ZnGaGeN3 (space group P21, No. 4), temperature: 300 by HSE => HSE06 lattice thermal conductivity κ_lat in the c direction at 300 K from the phonon Boltzmann equation 74.48 W/mK
Ba2ZnAs2 (space group Ibam, No. 72), temperature: 300 by HSE => HSE06 lattice thermal conductivity κ_lat in the c direction at 300 K from the phonon Boltzmann equation 1.56 W/mK
LaCuO2 (space group P63/mmc), temperature: 300 by HSE => HSE06 lattice thermal conductivity κ_lat in the c direction at 300 K from the phonon Boltzmann equation 19.45 W/mK
rock-salt MgS (space group Fm-3m), temperature: 300 by HSE => HSE06 lattice thermal conductivity κ_lat in the c direction at 300 K from the phonon Boltzmann equation 15.73 W/mK
LiBaN (space group Pnma, No. 62), temperature: 300 by HSE => HSE06 lattice thermal conductivity κ_lat in the c direction at 300 K from the phonon Boltzmann equation 1.67 W/mK
stannite CuZn2GaSe4 (space group I-42m), temperature: 300 by HSE => HSE06 lattice thermal conductivity κ_lat in the c direction at 300 K from the phonon Boltzmann equation 9.23 W/mK
LiScSn3O8 (space group P63mc), temperature: 300 by HSE => HSE06 lattice thermal conductivity κ_lat in the c direction at 300 K from the phonon Boltzmann equation 9.29 W/mK, HSE06 isotope effect P = κ_pure/κ_nat − 1 on the lattice thermal conductivity at 300 K 2.7 %
InGa2P3 (space group Imm2), temperature: 300 by HSE => HSE06 lattice thermal conductivity κ_lat in the c direction at 300 K from the phonon Boltzmann equation 52.04 W/mK